Within r2SCAN+rVV10, orthorhombic Cs3AuS (Pnma) is found to have an electric field gradient Vzz at Au of 3.72 ×10²¹ V/m², an electric field gradient asymmetry η at the gold nucleus of 0.68, an Au NQCC (absolute value) of 49.2 MHz and a highest-frequency Au NQR line of 26.4 MHz.
Within r2SCAN meta-GGA, rhombohedral SrMgAgAu (R3m) is found to have an electric field gradient Vzz at Au of 20.4 ×10²¹ V/m² and an electric field gradient asymmetry η at the gold nucleus of 0.00.
Within r2SCAN+rVV10, tetragonal Rb5PdAuO2 (P4/mmm) is found to have an electric field gradient Vzz at Au of 0.18 ×10²¹ V/m², an electric field gradient asymmetry η at the gold nucleus of 0.00, an Au NQCC (absolute value) of 2.38 MHz and a highest-frequency Au NQR line of 1.19 MHz.
Within r2SCAN meta-GGA, HoIrSi3 (I4mm) is found to have an electric field gradient Vzz at Ir of -9.50 ×10²¹ V/m², an electric field gradient asymmetry η at the iridium nucleus of 0.00, an Ir NQCC (absolute value) of 187 MHz and a highest-frequency Ir NQR line of 93.7 MHz.
orthorhombic RuIr3O8 (Immm) was studied in r2SCAN meta-GGA, where its electric field gradient Vzz at Ru equals 11.6 ×10²¹ V/m².
Mg3Au (P63cm) was studied in r2SCAN meta-GGA, where its electric field gradient Vzz at Au equals -6.96 ×10²¹ V/m², its electric field gradient asymmetry η at the gold nucleus equals 0.31, its Au NQCC (absolute value) equals 92.0 MHz and its highest-frequency Au NQR line equals 46.7 MHz.
Within r2SCAN meta-GGA, Mn2AuN (P21/m) is found to have an electric field gradient Vzz at Au of 6.78 ×10²¹ V/m², an electric field gradient asymmetry η at the gold nucleus of 0.44, an Au NQCC (absolute value) of 89.6 MHz and a highest-frequency Au NQR line of 46.2 MHz.
CuSnIrS4 (Imma) was studied in r2SCAN meta-GGA, where its electric field gradient Vzz at Ir equals 7.57 ×10²¹ V/m², its electric field gradient asymmetry η at the iridium nucleus equals 0.67, its Ir NQCC (absolute value) equals 149 MHz and its highest-frequency Ir NQR line equals 80.1 MHz.
orthorhombic MnPtZn4 (Cmmm) was studied in r2SCAN meta-GGA, where its electric field gradient Vzz at Pt equals 10.1 ×10²¹ V/m² and its electric field gradient asymmetry η at the platinum nucleus equals 0.74.
tetragonal IrPdZnAl (P4mm) was studied in r2SCAN meta-GGA, where its electric field gradient Vzz at Ir equals 3.06 ×10²¹ V/m², its electric field gradient asymmetry η at the iridium nucleus equals 0.00, its Ir NQCC (absolute value) equals 60.4 MHz and its highest-frequency Ir NQR line equals 30.2 MHz.
Within r2SCAN meta-GGA, Hf3Au2Zn4 (C2/m) is found to have an electric field gradient Vzz at Au of 22.8 ×10²¹ V/m², an electric field gradient asymmetry η at the gold nucleus of 0.09, an Au NQCC (absolute value) of 301 MHz and a highest-frequency Au NQR line of 151 MHz.
Within r2SCAN meta-GGA, pyrochlore Hg2Ru2O7 is found to have an electric field gradient Vzz at Hg of -23.8 ×10²¹ V/m², an electric field gradient asymmetry η at the mercury nucleus of 0.11, a Hg NQCC (absolute value) of 222 MHz, a highest-frequency Hg NQR line of 111 MHz and an electric field gradient asymmetry η at the ruthenium nucleus of 0.29.
tetragonal YRhPtSi2 (I-4m2) was studied in r2SCAN meta-GGA, where its electric field gradient Vzz at Si equals -0.56 ×10²¹ V/m² and its electric field gradient asymmetry η at the silicon nucleus equals 0.11.
rhombohedral HgMn3I8 (R-3m) was studied in r2SCAN+U+rVV10, where its electric field gradient Vzz at Hg equals 0.29 ×10²¹ V/m², its electric field gradient asymmetry η at the mercury nucleus equals 0.00, its Hg NQCC (absolute value) equals 2.71 MHz, its highest-frequency Hg NQR line equals 1.35 MHz and its electric field gradient asymmetry η at the manganese nucleus equals 0.13.
Within r2SCAN meta-GGA, SrHgTi2O6 (C2/c) is found to have an electric field gradient Vzz at Hg of -52.3 ×10²¹ V/m² and an electric field gradient asymmetry η at the mercury nucleus of 0.14.
rhombohedral Hf2Au2Zn15 (R-3m) was studied in r2SCAN meta-GGA, where its electric field gradient Vzz at Hf equals -2.21 ×10²¹ V/m², its Hf NQCC (absolute value) equals 180 MHz, its highest-frequency Hf NQR line equals 38.7 MHz, its electric field gradient Vzz at Au equals -3.82 ×10²¹ V/m² and its electric field gradient asymmetry η at the gold nucleus equals 0.00.
Within r2SCAN meta-GGA, hexagonal Sc3CoIr2Sn3 (P-62m) is found to have an electric field gradient Vzz at Ir of 31.4 ×10²¹ V/m², an electric field gradient asymmetry η at the iridium nucleus of 0.00, an Ir NQCC (absolute value) of 619 MHz and a highest-frequency Ir NQR line of 309 MHz.
orthorhombic La5RhSb2 (Pnma) was studied in r2SCAN+rVV10, where its electric field gradient Vzz at Rh equals -6.15 ×10²¹ V/m², its electric field gradient asymmetry η at the rhodium nucleus equals 0.45, its electric field gradient Vzz at Sb equals -5.80 ×10²¹ V/m², its electric field gradient asymmetry η at the antimony nucleus equals 0.24, its Sb NQCC (absolute value) equals 76.1 MHz and its highest-frequency Sb NQR line equals 22.6 MHz.
orthorhombic TaIrPd (Cmcm) was studied in r2SCAN meta-GGA, where its electric field gradient Vzz at Ir equals -12.8 ×10²¹ V/m² and its electric field gradient asymmetry η at the iridium nucleus equals 0.98.
tetragonal Ca2Pd3PtGe4 (P-4m2) was studied in r2SCAN meta-GGA, where its electric field gradient Vzz at Pt equals 3.64 ×10²¹ V/m² and its electric field gradient asymmetry η at the platinum nucleus equals 0.00.
Within r2SCAN meta-GGA, Sr2AuGa3 (P-6m2) is found to have an electric field gradient Vzz at Au of 28.8 ×10²¹ V/m² and an electric field gradient asymmetry η at the gold nucleus of 0.00.
hexagonal V4AuC2S (P-6m2) was studied in r2SCAN meta-GGA, where its electric field gradient Vzz at Au equals -18.6 ×10²¹ V/m², its electric field gradient asymmetry η at the gold nucleus equals 0.00, its Au NQCC (absolute value) equals 246 MHz, its highest-frequency Au NQR line equals 123 MHz and its electric field gradient Vzz at C equals 0.31 ×10²¹ V/m².
Within r2SCAN+rVV10, monoclinic NiPtTe4 (P2/m) is found to have an electric field gradient Vzz at Pt of 7.10 ×10²¹ V/m² and an electric field gradient asymmetry η at the platinum nucleus of 0.30.
Within r2SCAN+rVV10, trigonal CsHgPaCl6 (P-31c) is found to have an electric field gradient Vzz at Hg of 2.52 ×10²¹ V/m² and an electric field gradient asymmetry η at the mercury nucleus of 0.00.